{"formula": "Ba2MgAu", "case": "(110) thin film, around 8 Å in thickness, indices relative to the ordered structure's axes", "xc": "GGA-PBEsol", "work function [eV]": 2.5}
{"formula": "VTe4", "sg": "P4/mcc", "case": "(100) surface, 19.1 Å film", "xc": "GGA-PBEsol", "calculated band gap [eV]": 0.0}
{"formula": "HPbSeBr", "sg": "C2/m", "case": "Te substituting for Br, 1 in 6", "xc": "r²SCAN", "calculated widest gap near the Fermi level [eV]": 1.612, "calculated gap between filled and empty levels [eV]": 0.000}
{"formula": "vanadium tetraphosphide(001) surface", "sg": "No. 12", "case": "9.8 Å thick", "xc": "r²SCAN+rVV10", "remark": "doubtful: it includes the strain energy of another functional's geometry", "surface energy [J/m²]": 1.6}
{"formula": "MgIn2SnO6", "sg": "R3", "xc": "OFR2", "formation energy [eV per atom]": -1.9}
{"formula": "CsKNaP", "sg": "No. 164", "xc": "GGA-PBEsol", "remark": "without LO-TO splitting", "highest zone-center phonon [cm⁻¹]": 182}
{"formula": "Ca3IrSn3", "sg": "No. 2", "case": "neutral N in an interstitial position, 28-atom supercell", "xc": "AM05", "density of states within about 0.4 eV of the Fermi level [states/eV per atom]": 0.457}
{"formula": "Ag2NiO2", "sg": "No. 166", "xc": "mBEEF", "density of states within about 0.4 eV of the Fermi level [states/eV per atom]": 0.360, "largest spin moment on one atom [μB]": 0.841}
{"formula": "ScHfIrCu(110) surface", "sg": "No. 216", "case": "6.8 Å thick", "xc": "vdW-DF3-opt2", "remark": "doubtful: it includes the strain energy of another functional's geometry", "surface energy [J/m²]": 1.7}
{"formula": "Ba2Sr6Mg", "sg": "No. 71", "xc": "r²SCAN", "formation energy [eV per atom]": 0.0}
{"formula": "Sr2ZnGa4Ge3", "sg": "No. 115", "case": "neutral Ge-on-Ga antisite (site 1 of 3), pure-element reservoirs, 40-atom supercell", "xc": "GGA-PBEsol", "formation energy [eV]": 0.4}
{"formula": "BaAl4O7", "sg": "No. 15", "case": "Zn-on-Al substitution (site 2 of 2), 1-in-8 replacement", "xc": "r²SCAN", "lattice constant a [Å]": 13.30, "lattice constant b [Å]": 9.357, "lattice constant c [Å]": 5.591, "mean distance from the doped site to its 4 nearest neighbours [Å]": 1.914, "change in volume per atom [%]": 1.655}
{"formula": "Hf4Ru7Ge6", "sg": "No. 229", "case": "Nb-on-Hf substitution, 1-in-8 replacement", "xc": "r²SCAN", "density of states within about 0.4 eV of the Fermi level [states/eV per atom]": 0.494}
{"formula": "potassium hexafluoroiridate(V)", "sg": "No. 166", "case": "(11-20) surface plane, 3.8 Å thick", "xc": "r²SCAN+rVV10", "remark": "doubtful: it includes the strain energy of another functional's geometry", "surface energy [J/m²]": 0.2}
{"formula": "ScPtZn", "sg": "No. 157", "xc": "r²SCAN", "density of states within about 0.4 eV of the Fermi level [states/eV per atom]": 0.642}
{"formula": "Cs2PbSn2Te4", "sg": "No. 12", "xc": "PET-MAD-S 1.6 (machine-learned potential)", "formation energy [eV per atom]": -0.7}